Li₃Mg₂TaO₆ (Fddd, No. 70)
functional: r²SCANh
calculated lowest direct bandgap: 5.86 eV
calculated band gap in the presence of spin-orbit coupling: 5.82 eV
volumetric mass density: 5.14 g cm⁻³
formation energy ΔEcp relative to the most competing phases: 8 meV per atom

Cs3(SO4)F (P-43m)
functional: HSE06 hybrid DFT
calculated lowest direct bandgap: 6.12 eV
volumetric mass density: 4.00 g cm⁻³
formation energy ΔEcp relative to the most competing phases: 23 meV per atom